Simulation summary

When the Σ9 (111)/(-1-15)[1-10] asymmetric tilt grain boundary in fluorite NiSi2 is calculated with r2SCAN + Landauer transport (remark: this method missed its lab check on pure metals' clean boundaries; a lower structure may exist), the specific resistance is 5.59 fΩ m², the mean electron reflection probability (incident from the (111) grain) is 76.4 %, the mean electron reflection probability (incident from the (-1-15) grain) is 74.3 % and the Landauer conductance per area is 0.1348 ×10¹⁵ S/m².
When the Σ29 (520)[001] symmetric tilt grain boundary in CsCl-type IrAl is calculated with LAK + Landauer transport (remark: the same calculation in r2SCAN missed its lab check on pure metals' clean boundaries), the specific resistance is 13.7 fΩ m², the mean electron reflection probability is 79.5 % and the Landauer conductance per area is 0.05812 ×10¹⁵ S/m².
When the Σ65 (810)[001] symmetric tilt grain boundary in fcc Ir is calculated with LAK + Landauer transport (remark: the same calculation in r2SCAN missed its lab check), the specific resistance is 0.433 fΩ m², the mean electron reflection probability is 46.4 % and the Landauer conductance per area is 1.071 ×10¹⁵ S/m².
When the CsCl-type NiAl(110) / 4 atomic planes of W2N (fcc metal with ordered N in half of its octahedral holes)(001) / CsCl-type NiAl(110) junction (listed from the bottom up, matched at 3:2:3 surface cells, strained by up to 3.7%, each crystal's close-packed rows turned from the last one's by 11° then 11°) is calculated with PBEsol + Landauer transport (remark: the same calculation in r2SCAN missed its lab check on sharp joins of pure metals; an idealized interface), the specific resistance is 1.98 fΩ m², the mean electron reflection probability is 67.0 % and the Landauer conductance per area is 0.3375 ×10¹⁵ S/m².
When the bcc Mo(110) / bcc W(110) junction (listed from the bottom up, strained by up to 0.3%, close-packed rows parallel) is calculated with PBEsol with spin–orbit coupling + Landauer transport (remark: the same calculation in r2SCAN missed its lab check; an idealized interface), the specific resistance is 0.365 fΩ m², the mean electron reflection probability (incident from the lower Mo) is 42.2 %, the mean electron reflection probability (incident from the upper W) is 8.06 % and the Landauer conductance per area is 0.6889 ×10¹⁵ S/m².
We ran LAK + Landauer transport on the Σ87 (11 -7 2)[11-2] symmetric tilt grain boundary in bcc W (remark: the same calculation in r2SCAN missed its lab check) and found that its specific resistance is 1.46 fΩ m², its mean electron reflection probability is 51.6 % and its Landauer conductance per area is 0.3524 ×10¹⁵ S/m².
When the Σ3 (111)[1-10] symmetric tilt grain boundary (coherent twin) in fcc Rh is calculated with r2SCAN + Landauer transport (remark: this method missed its lab check), the specific resistance is 0.0735 fΩ m², the mean electron reflection probability is 14.0 % and the Landauer conductance per area is 1.903 ×10¹⁵ S/m².
We ran PBEsol + Landauer transport on the boundary in a bicrystal of MnP-type NiSi twinned on (122) (remark: the same calculation in r2SCAN missed its lab check on pure metals' clean boundaries) and found that its specific resistance is 1.49 fΩ m², its mean electron reflection probability is 47.0 % and its Landauer conductance per area is 0.3151 ×10¹⁵ S/m².
We ran PBEsol + Landauer transport on the Σ9 (552)/(-1-12)[1-10] asymmetric tilt grain boundary in CsCl-type RuAl (remark: the same calculation in r2SCAN missed its lab check on pure metals' clean boundaries; its magnetic state is unsure) and found that its specific resistance is 1.27 fΩ m², its mean electron reflection probability (incident from the (552) grain) is 63.6 %, its mean electron reflection probability (incident from the (-1-12) grain) is 63.4 % and its Landauer conductance per area is 0.5010 ×10¹⁵ S/m².
We ran LAK + Landauer transport on the Σ13 (001) twist grain boundary in fcc Cu (remark: the same calculation in r2SCAN missed its lab check) and found that its specific resistance is 0.110 fΩ m², its mean electron reflection probability is 10.9 % and its Landauer conductance per area is 0.9838 ×10¹⁵ S/m².
We ran PBEsol + Landauer transport on the fcc Ir(111) / D023 Al3Zr(114) junction (listed from the bottom up, matched at 28:3 surface cells, strained by up to 1.4%, each crystal's close-packed rows turned from the last one's by 13°) (remark: the same calculation in r2SCAN missed its lab check on sharp joins of pure metals; an idealized interface) and found that its specific resistance is 1.91 fΩ m², its mean electron reflection probability (incident from the lower Ir) is 85.0 %, its mean electron reflection probability (incident from the upper Al3Zr) is 24.9 % and its Landauer conductance per area is 0.2881 ×10¹⁵ S/m².
We ran r2SCAN + Landauer transport on a junction of two Si-terminated CaF2-type CoSi₂(111) electrodes separated by a layer of C with an areal density of 11.4 atoms nm⁻² (listed from the bottom up, close-packed rows parallel, the two leads aligned) (remark: this method missed its lab check on sharp joins of pure metals; an idealized interface; a lower structure may exist) and found that its specific resistance is 2.85 fΩ m², its mean electron reflection probability is 70.2 % and its Landauer conductance per area is 0.2465 ×10¹⁵ S/m².
When the Σ31 (7-32)[11-2] symmetric tilt grain boundary in bcc Mo is calculated with r2SCAN + Landauer transport (remark: this method missed its lab check), the specific resistance is 0.948 fΩ m², the mean electron reflection probability is 53.6 % and the Landauer conductance per area is 0.5648 ×10¹⁵ S/m².
We ran r2SCAN + Landauer transport on the Al-terminated θ-CuAl2(110) / Si-terminated fluorite NiSi2(111) junction (listed from the bottom up, matched at 4:7 surface cells, strained by up to 2.5%, each crystal's close-packed rows turned from the last one's by 9°) (remark: this method missed its lab check on sharp joins of pure metals; an idealized interface; a lower structure may exist) and found that its specific resistance is 2.96 fΩ m², its mean electron reflection probability (incident from the lower CuAl2) is 74.3 %, its mean electron reflection probability (incident from the upper NiSi2) is 63.4 % and its Landauer conductance per area is 0.2324 ×10¹⁵ S/m².
When the Σ3 (552)/(112)[11̄0] ATGB in CsCl-type NiAl is calculated with LAK + Landauer transport (remark: the same calculation in r2SCAN missed its lab check on pure metals' clean boundaries; a lower structure may exist), the specific resistance is 0.760 fΩ m², the mean electron reflection probability (incident from the (552) grain) is 44.5 %, the mean electron reflection probability (incident from the (112) grain) is 44.2 % and the Landauer conductance per area is 0.5837 ×10¹⁵ S/m².
We ran PBEsol + Landauer transport on an hcp Ru(0001)–O–Ru(0001) junction with 7 O atoms per nm² (listed from the bottom up, close-packed rows parallel) (remark: the same calculation in r2SCAN missed its lab check on sharp joins of pure metals; an idealized interface; a lower structure may exist) and found that its specific resistance is 0.440 fΩ m², its mean electron reflection probability is 42.7 % and its Landauer conductance per area is 0.9690 ×10¹⁵ S/m².